formula & symmetry & system & functional & result \\
\hline
Ag2AlGaSe4 & I-4 & +1.6% biaxial strain in the (001) plane, other dimensions held & r2SCAN & harmonic average of the effective mass of holes over crystal directions 0.381 m₀; strain energy 4.707 meV atom⁻¹; mean biaxial stress (tension positive) 1.901 GPa \\
MoPt₂S₆ & C2/m, #12 & on the lattice of MoPt2Se6 & rev-vdW-DF2 & magnetization M 0.22 μB/atom \\